Computed values

Crystal	Space group	Method	Result
Ba₂UNpS₆	P2₁/c	r2SCAN+rVV10	Ba 5p orbital occupancy per atom 6.0; occupied Ba 5p band center relative to the valence band maximum -13.17 eV; U 6d orbital occupancy per atom 2.7; U 5f orbital occupancy per atom 2.8; occupied U 5f band center relative to the valence band maximum -1.67 eV; Np 6d orbital occupancy per atom 2.1
ordered Zr₀.₅Ti₀.₅Se₂	P2/m	r2SCAN+rVV10	elastic stiffness C11 122 GPa; elastic stiffness C12 26.7 GPa; elastic stiffness C13 10.4 GPa; elastic stiffness C22 122 GPa; elastic stiffness C23 10.4 GPa; elastic stiffness C33 39.8 GPa
Rb₄ScNp₃S₈	R3̄m	r2SCAN+rVV10	absolute value of the spin moment μS at the Np site (SOC included) 3.49 μB; total ms (with SOC) 11.62 μB per formula unit
Ba₂Rh₃AgSn₄	P4̄m2	DFT-r2SCAN	real permittivity ε′ at 633 nm -7.3; dielectric loss factor ε″ at 633 nm wavelength 11